Calculated properties

Ag₄AsO₄Cl in P2₁ by r2SCAN with spin-orbit coupling => bandgap computed using r2SCAN with SOC 0.56 eV